Simulation summary

Q: What does r²SCAN+rVV10 give for I3 In1 Tl2 [Immm, No. 71]?
A: The E(VB) − E(VB−1) is 0.79 eV.

Task: estimate the r²SCAN+rVV10 result for Zn3SbBr3 [Pm].
Answer: E(VB) − E(VB−1) 1.02 eV

Task: estimate the r²SCAN+rVV10 result for Hg1 Se2 Zn1 [I$\bar{4}$2d, No. 122].
Answer: E(VB) − E(VB−1) 0.00 eV

Task: estimate the r2SCAN meta-GGA result for Cl5 O6 Si2 Y3 [C2/m, No. 12].
Answer: E(VB) − E(VB−1) 0.01 eV

Q: What does r²SCAN+rVV10 give for Ag2 Al1 Se4 Tl1 [I$\bar{4}$, No. 82]?
A: The E(VB) − E(VB−1) is 0.02 eV.

Q: What does r2SCAN meta-GGA give for Sr2PtTiO6 [P21/c]?
A: The E(VB) − E(VB−1) is 0.00 eV.

Task: estimate the r²SCAN+rVV10 result for Er3 Se8 Tl3 Zr1 [R$\bar{3}$m, No. 166].
Answer: E(VB) − E(VB−1) 0.72 eV

Q: What does r²SCAN+rVV10 give for Ac1 I1 O2 Pb1 [P2$_{1}$/m, No. 11]?
A: The E(VB) − E(VB−1) is 0.32 eV.

Q: What does r²SCAN+rVV10 give for C$_{35}$H$_{24}$N$_{2}$O$_{14}$Rh$_{2}$ [P$\bar{1}$, No. 2]?
A: The E(VB) − E(VB−1) is 0.03 eV.

Task: estimate the r²SCAN+rVV10 result for Rb2Na2SeS [P4mm].
Answer: E(VB) − E(VB−1) 0.00 eV

Task: estimate the r2SCAN meta-GGA result for Sr$_{3}$MgNb$_{2}$O$_{9}$ (strontium magnesium niobate) [P$\bar{3}$m1, No. 164].
Answer: E(VB) − E(VB−1) 0.00 eV

Q: What does r²SCAN+rVV10 give for Br5 Cs4 In1 [I4, No. 79]?
A: The E(VB) − E(VB−1) is 1.32 eV.

Q: What does r2SCAN meta-GGA give for Ag1 Ga1 S4 Si1 [I$\bar{4}$, No. 82]?
A: The E(VB) − E(VB−1) is 0.33 eV.

Task: estimate the r²SCAN+rVV10 result for Cs3 Nd1 Pm2 Te6 [C2/m, No. 12].
Answer: E(VB) − E(VB−1) 0.00 eV

Q: What does r²SCAN+rVV10 give for Ba1 S3 Sr2 [P$\bar{3}$m1, No. 164]?
A: The E(VB) − E(VB−1) is 0.00 eV.

Q: What does r2SCAN meta-GGA give for Ca$_{2}$NH (calcium nitride hydride) [Fd$\bar{3}$m, No. 227]?
A: The E(VB) − E(VB−1) is 0.00 eV.

Task: estimate the r2SCAN meta-GGA result for skutterudite Co$_{2}$Ge$_{3}$Te$_{3}$ [R$\bar{3}$, No. 148].
Answer: E(VB) − E(VB−1) 0.53 eV

Task: estimate the r2SCAN meta-GGA result for PbPt(SO4)2 [C2/m].
Answer: E(VB) − E(VB−1) 0.23 eV

Task: estimate the r²SCAN+rVV10 result for P2 Sr4 Te1 [Fd$\bar{3}$m, No. 227].
Answer: E(VB) − E(VB−1) 0.00 eV

Task: estimate the r²SCAN+rVV10 result for Cl6 Cs2 Ir1 K1 [Fm$\bar{3}$m, No. 225].
Answer: E(VB) − E(VB−1) 0.00 eV

Task: estimate the r²SCAN+rVV10 result for C$_{2}$H$_{4}$N$_{4}$ [Cc, No. 9].
Answer: E(VB) − E(VB−1) 0.03 eV

Q: What does r²SCAN+rVV10 give for Sr2SnSe3 [P-3m1]?
A: The E(VB) − E(VB−1) is 0.86 eV.

Q: What does r2SCAN meta-GGA give for Ca2 Mg1 O6 Te1 [C2/m, No. 12]?
A: The E(VB) − E(VB−1) is 0.12 eV.

Q: What does r2SCAN meta-GGA give for K$_{2}$Mo$_{2}$O$_{7}$ (potassium dimolybdate) [C2/m, No. 12]?
A: The E(VB) − E(VB−1) is 0.00 eV.

Q: What does r²SCAN+rVV10 give for Au2 Cs2 Se3 [C2/c, No. 15]?
A: The E(VB) − E(VB−1) is 0.12 eV.

Task: estimate the r2SCAN meta-GGA result for Ge1 Mg4 Sn1 [P4/mmm, No. 123].
Answer: E(VB) − E(VB−1) 0.00 eV

Q: What does r2SCAN meta-GGA give for M-type lutetium tantalate?
A: The E(VB) − E(VB−1) is 0.17 eV.

Q: What does r2SCAN meta-GGA give for Zr4ON3F5 [P21/c]?
A: The E(VB) − E(VB−1) is 0.00 eV.

Q: What does r2SCAN meta-GGA give for Cs3 O6 Pa1 Zn2 [P$\bar{3}$m1, No. 164]?
A: The E(VB) − E(VB−1) is 0.38 eV.

Task: estimate the r2SCAN meta-GGA result for beta-PbAlO(BO$_{3}$).
Answer: E(VB) − E(VB−1) 0.26 eV

Q: What does r²SCAN+rVV10 give for As1 I6 K1 Mg1 [P312, No. 149]?
A: The E(VB) − E(VB−1) is 0.01 eV.

Task: estimate the r2SCAN meta-GGA result for Ag1 Ba1 Cu1 S2 [Cmme, No. 67].
Answer: E(VB) − E(VB−1) 0.73 eV